Hf3FeRu4 [P4/mmm] | r2SCAN | avg. Bader charge (Hf) 1.57 e | avg. Bader charge (Fe) 0.51 e | avg. Bader charge (Ru) -1.31 e
AgWAsO6 [P-31c, No. 163] | r2SCAN | EFG tensor eigenvalue V_zz for Ag -0.44 ×10²¹ V/m² | (V_xx − V_yy)/V_zz at the Ag site 0.00 | EFG tensor eigenvalue V_zz for W 15.8 ×10²¹ V/m² | (V_xx − V_yy)/V_zz at the W site 0.00 | EFG tensor eigenvalue V_zz for As -0.69 ×10²¹ V/m² | (V_xx − V_yy)/V_zz at the As site 0.00
Sr4YS5 [I4/m] | r2SCAN+rVV10 | interband imaginary permittivity ε″ at 3 eV 0.08 | interband imaginary permittivity ε″ at 5 eV 4.5
WO(Se2O5)(SeO3) [Cc, No. 9] | r2SCAN+rVV10 | shortest Se–O distance 1.61 angstrom | shortest W–O distance 1.72 angstrom
Ba2CoRhO6 [I4/mmm, No. 139] | r2SCAN+U | unscreened intraband plasma energy 1.93 eV | smallest eigenvalue of the unscreened plasma frequency tensor 1.66 eV | total solar absorptance of an opaque surface 70 % | daylight transmission at 10 nm thickness 59 % | width of the hyperbolic region 0.00 eV | ⟨ε_2^inter⟩ (800–2500 nm) 4.8
SrMgBiF [P4/nmm, No. 129] | r2SCAN+rVV10 | hole eff. mass (ab plane) 0.32 m_e | m*_h,∥c 31 m_e
Sc3WRu4 [R-3m, No. 166] | r2SCAN | avg. Bader charge (Sc) 1.51 e | avg. Bader charge (W) 0.59 e | avg. Bader charge (Ru) -1.28 e
MgMoFe4 [F-43m] | r2SCAN with spin–orbit coupling | spin-only magnetisation 1.16 T
BiCoSbO6 [P42nm, No. 102] | r2SCAN+U | total DOS at the Fermi energy calculated with SOC 0.016 per eV per atom
Co2PuI8 [P-1] | r2SCAN+U+rVV10 | magnetization M 0.9 μ_B/atom
YCuSe2 [P2/m, No. 10] | HSE06 | computed energy band gap 1.6 eV
La12ScIn3 [P4/mmm, No. 123] | r2SCAN | shortest La–In distance 3.57 angstrom | nearest-neighbour spacing d(La–La) 3.59 angstrom | shortest La–Sc distance 3.61 angstrom
HfRh [Immm, No. 71] | r2SCAN | ⟨ε_2^inter⟩ (800–2500 nm) 32
SrAu3Al2 [Cmcm, No. 63] | r2SCAN | unscreened intraband plasma energy 3.98 eV | smallest eigenvalue of the unscreened plasma frequency tensor 3.54 eV | lowest bulk plasmon energy 10.58 eV | −ε_1/ε_2 at 633 nm 0.18 | total solar absorptance of an opaque surface 39 % | daylight transmission at 10 nm thickness 29 %
Rb2LaThS4 [P2/m] | r2SCAN+rVV10 | total DOS at the Fermi energy calculated with SOC 0.52 per eV per atom
Li3InU3Se8 [R-3m, No. 166] | r2SCAN | EFG tensor eigenvalue V_zz for Li 0.03 ×10²¹ V/m² | EFG tensor eigenvalue V_zz for In -1.14 ×10²¹ V/m² | (V_xx − V_yy)/V_zz at the In site 0.00 | absolute value of eQV_zz/h at the indium nucleus 21.4 MHz | position of the highest-frequency peak in the indium NQR spectrum 3.56 MHz
CsCaYBr6 [P-31c] | r2SCAN+rVV10 | electron effective mass 8.10 m_e
RbLaHgTe3 [Cmcm, No. 63] | r2SCAN | r2SCAN gap without SOC 1.39 eV
C16H20N4O4 [P-1] | r2SCAN+rVV10 | elastic stiffness C24 -2.4 GPa | elastic stiffness C25 -5.0 GPa | elastic stiffness C26 -2.0 GPa | elastic stiffness C34 -5.3 GPa | elastic stiffness C35 -9.1 GPa | elastic stiffness C36 2.8 GPa
BaYAuSe3 [Pnma, No. 62] | r2SCAN+rVV10 | 5p orbital population per Ba atom (occupied states) 6.0 | occupied Ba 5p band center relative to the valence band maximum -13.10 eV | 4d orbital population per Y atom (occupied states) 1.9 | 5d orbital population per Au atom (occupied states) 9.7 | occupied Au 5d band center relative to the valence band maximum -3.85 eV | 4p orbital population per Se atom (occupied states) 4.9
AgGaAl4S8 [P-42m, No. 111] | HSE06 | computed direct band gap 3.24 eV | computed band-gap energy (incl. SOC) 2.99 eV
C14H15Br2NO [P-1, No. 2] | r2SCAN+rVV10 | conduction-band density-of-states effective mass 5.3 m_e | effective DOS N_c (T = 300 K) 3.1e+20 cm^-3 | energy offset of the second conduction band from the first 0.09 eV | effective hole mass 2.9 m_e | density-of-states mass m_d* for holes 2.4 m_e | effective density of states in the valence band at 300 K 9.5e+19 cm^-3
TlBa2LaO5 [Cmc21, No. 36] | r2SCAN shifted to the HSE06 gap | n (E ∥ a, λ = 589 nm) 2.22 | refractive index along the b axis at 589 nm 2.23 | refractive index n_c at 589 nm 2.19
NaRaY(BO3)2 [R-3, No. 148] | r2SCAN | shortest B–O distance 1.37 angstrom | shortest Y–O distance 2.23 angstrom | shortest Na–O distance 2.38 angstrom | shortest Ra–O distance 2.88 angstrom
La6Mg2CoRu [Fm-3m, No. 225] | r2SCAN | 4d orbital population per Ru atom (occupied states) 7.4 | Ru 4d-band center vs. E_F (occupied states) -2.73 eV
CaScAu4 [P4/mmm, No. 123] | r2SCAN | reflectance at a wavelength of 450 nm 43 % | reflectance at a wavelength of 550 nm 50 % | reflectance at a wavelength of 633 nm 44 % | reflectance at a wavelength of 650 nm 45 %
PrCdAsO [P4/nmm, No. 129] | HSE06 (remark: 4f levels left out) | computed energy band gap 1.7 eV
CsNa2TiCl6 [P1, No. 1] | r2SCAN+U+rVV10 | convex hull distance ΔE_hull 73 meV atom⁻¹ | theoretical density 2.72 g/cm3
ScZr2Cu2 [P4/mbm, No. 127] | r2SCAN | reflectance at a wavelength of 450 nm 37 % | reflectance at a wavelength of 550 nm 50 % | reflectance at a wavelength of 633 nm 55 % | reflectance at a wavelength of 650 nm 56 %
RhPtZn4Si2 [P-6m2, No. 187] | r2SCAN | interband imaginary permittivity ε″ at 3 eV 15 | interband imaginary permittivity ε″ at 5 eV 9.6
cobalt trifluoride [C222, No. 21] | r2SCAN+U | Néel transition temperature 597 K | magnetic ordering temperature in the mean-field approximation 845 K | Θ_CW -906 K | total magnon bandwidth W_mag 111 meV | fastest spin-wave speed 37 km/s; vs experiment: CoF3 (rhombohedral): Néel temperature 460 K (G-type)
Y6SnAs3S2 [C2/m, No. 12] | r2SCAN | elastic stiffness C44 77.0 GPa | elastic stiffness C55 46.1 GPa | elastic stiffness C66 41.0 GPa | elastic stiffness C15 17.9 GPa | elastic stiffness C25 -9.2 GPa | elastic stiffness C35 -6.0 GPa